According to r2SCAN + T-matrix and Boltzmann transport, the point defect Ir_{Si} in Si-I (charge state -1, free-carrier scattering neglected, defect concentration 1 × 10²⁰ cm⁻³, T = 300 K, RTA) (remark: this method missed its lab check on dopants that give free carriers; rough, as its electronic state depends on the k-points) has a phonon frequency at 50% thermal conductivity accumulation of 4.5 THz and a phonon mean free path Λ corresponding to a normalized cumulative thermal conductivity of 50% of 37 nm.
According to r2SCAN+rVV10, the band of the bend of CH bonded to two C and Hf (mixed with the C-C stretch of CH bonded to two C and Hf; the 4th highest in wavenumber of 6 such; 2 modes per cell) at the reacting site after the step O-H* + (O)2Hf(C5H5)(NMe2)* → (O)3Hf(C5H5)* + HNMe2 (earlier: HfCp(NMe2)3 binds at O-H and loses NMe2 as HNMe2, then the grafted group loses NMe2 as HNMe2 to another O-H) on amorphous SiO₂ with 4.1 OH/nm² (cell covering 1.5 square nanometres) (remark: such values missed their lab check in r2SCAN+rVV10; one small patch, and a learned potential made the glass; the product may have lower forms) has an intensity-weighted centroid of the harmonic frequencies of 1035 cm-1 and a ν̃_harm with H replaced by ²H of 786 cm-1.
At the r2SCAN level, an In atom (bonded to 5 O; 3.89 Å from the defect) at an O vacancy (charge +2; the missing O was bonded to 2 In and 1 Ga; nearest metals Ga at 2.3 Å, In at 2.5 Å, In at 2.5 Å, Ga at 2.6 Å and In at 2.9 Å) in non-crystalline In-Ga oxide of metal composition In:Ga = 3:1 (remark: such values missed their lab check, which had only other elements; a learned potential made the glass) shows a C_Q(¹¹⁵In) of -61 MHz and an EFG tensor asymmetry of 0.81.
At the ωB97M-V/SMD//B3LYP-D4 level, intermediate 2 of the SiF₃-Ge(SiH₃)₃ + OH⁻ reaction in water (Si–Ge scission, cluster model of SiGe) (3 further explicit waters, etchant at 1 mol/L, associative path; at this point: with the bond broken and a new group on the center) shows an IAO partial charge of the central Si of 2.11 e, an IAO charge on the leaving Ge of -0.61 e and a Si-O Wiberg bond order (new bond) of 0.89.
At the r2SCAN+rVV10 level, Hf(NMe2)4 adsorbed on β-Si3N4(0001) with 6.0 Si-H and 6.0 NH per nm² (associative (non-dissociative) adsorption at 0.67 nm⁻²) (remark: not checked against measurements) shows a binding energy to the surface (negative if bound) of -0.84 eV.
At the rev-vdW-DF2//r2SCAN+rVV10 level, GaMe3 adsorbed on bare amorphous Al2O3 (coverage 0.90 per nm², reacted: split into GaC2H6 (on O) and CH3 (on Al), 1 Ga-C bond opened) (remark: not checked against measurements; one small patch, and a learned potential made the glass; other products may be lower) shows an E_ads for reactive adsorption from the gas phase (negative if exothermic) of -2.18 eV.
At the r2SCAN+rVV10 level, the reaction O-H* + TiCl4 → O-TiCl3* + HCl (first ligand exchange) on hydroxylated hexagonal La₂O₃(0001) at a coverage of 10.0 OH per nm² (cell cross-section 1.20 nm² parallel to the surface) (remark: this method missed its lab check on barriers; other bonds change too; the products lie above the transition state; the saddle covers only part of the step) shows an energy barrier measured from the adsorbed state of 0.86 eV.
At the HSE06 ΔSCF on r2SCAN+rVV10 geometries level, a surface O atom (bonded to 2 Hf, and to Hf of the adsorbate; 0.5 Å below the adsorbate-free surface's top heavy atom) beside reacted HfCl4 (split into Cl3Hf (on Hf and O) and Cl (on Hf)) on pristine am-HfO₂ surface (at a coverage of 0.84/nm²) (remark: its lab check passed, but had no case like this; one small patch, and a learned potential made the glass; other products may be lower) shows an EB(O 1s) (adsorbate-free surface E_vac = 0, calibrated to one experimental line) of 536.01 eV and an oxygen 1s core-electron binding energy shift (ΔCEBE) from the same level in the substrate of 0.39 eV.
At the PBE0-D3(BJ) on r2SCAN+rVV10 geometries level, the reaction Ta-N + CH3OH → Ta-OCH3 + H-N of one molecule with one Ta-N bond in Ta₃N₅ in the amorphous state (for one 2.11 Å bond chosen for a low-energy transition state, attacked Ta bonded to 6 N, leaving N bonded to 4 Ta at 95°, 119° and 148° to that bond) (remark: barely checked against measurements; a learned potential made the glass; other bonds change too; probably about 0.2 eV too low, to judge by coupled cluster on molecules; the search is unsure in glasses with a metal; the attacked bond doesn't fully break) shows an ETS (vs. free gas + empty glass) of 0.90 eV and an activation barrier ΔE‡ referenced to the molecule's most stable precursor state at the bond of 0.64 eV.
At the r2SCAN level, an O atom (bonded to 3 Ga; 3.56 Å from the defect) at interstitial H (charge +1; as a hydroxyl; nearest metals Ga at 2.5 Å, Ga at 2.5 Å, Ga at 2.7 Å, Ga at 2.9 Å and Ga at 3.1 Å) in amorphous Ga2O3 (remark: such values missed their lab check; a learned potential made the glass) shows a C_Q(¹⁷O) of 4.03 MHz and an EFG tensor asymmetry of 0.74.
According to B2GP-PLYP-D3(BJ)//ωB97X-D3(BJ), the gas-phase ion-pair formation e⁻ + Sc(NMe2)2(OH) → Sc(NMe2)(OH)⁺ + NMe2⁻ + e⁻ (remark: not checked against measurements) has a thermochemical threshold Eth(0 K) of 8.89 eV.
At the LAK ΔSCF on r2SCAN geometries level, a Hf atom (bonded to 6 O at 1.97 to 2.37 Å and 1 N at 2.19 Å; 2.2 Å from the defect's centre; 2.7 Å into the amorphous HfO2 from the electrode's outer plane) at an O vacancy (2.0 Å into the amorphous HfO2 from the electrode's outer plane) in a stack of TaN(001)/a-HfO₂/TaN(001) stack with 4.8 extra O atoms per nm² (remark: atoms' shifts narrowly missed their lab check; one small model of the interface; the stack has a lower, rebuilt form; includes a wider rearrangement of the stack; atoms move off their sites; without the defect, a final state screened by an electron from the metal, up to 1 eV under the poorly screened one; a final state screened by an electron from the metal, up to 1 eV under the poorly screened one; the frozen core made Hf's shifts 21% too large in test molecules) shows a ΔEB(Hf 4f) relative to the same atom in the defect-free system of -0.39 eV.